DFT results

L12 Pt3Ga (Pm-3m) by DFT (LDA) => density of states within about 0.2 eV of the Fermi level 0.618 states/eV per atom, mean Fermi velocity 3.552 10⁵ m/s
hexagonal Ta4VN5 (P-6m2), (0001) plane strained biaxially by +1.6%, remaining dimensions unchanged by DFT (PBEsol) => density of states within about 0.2 eV of the Fermi level 0.079 states/eV per atom, energy relative to the unstrained cell 13.37 meV/atom, mean in-plane stress, positive in tension 12.84 GPa
tetragonal PbCdTe2 (P4/mmm), under an applied pressure of 1.5 GPa by DFT (LDA) => density of states within about 0.2 eV of the Fermi level 0.247 states/eV per atom, mean Fermi velocity 5.087 10⁵ m/s
NiAs-type NbS (P63/mmc) by DFT (PBEsol) => density of states within about 0.2 eV of the Fermi level 0.652 states/eV per atom, mean Fermi velocity 5.223 10⁵ m/s
orthorhombic Ni2CuSn (Ama2), (001) in-plane biaxial strain of -1.2% by DFT (PBE) => density of states within about 0.2 eV of the Fermi level 0.582 states/eV per atom
TiVGe2 (R-3m) by LAK => density of states within about 0.2 eV of the Fermi level 0.769 states/eV per atom, mean Fermi velocity 2.634 10⁵ m/s
orthorhombic VNbO4 (Cmmm) by AM05 => density of states within about 0.2 eV of the Fermi level 0.615 states/eV per atom, spin polarisation near the Fermi level 84.84 %, largest spin moment on one atom 1.556 μB
tetragonal SrZn2Ge2 (I4/mmm), under an applied pressure of 1.5 GPa by DFT (r2SCAN) => density of states within about 0.2 eV of the Fermi level 0.174 states/eV per atom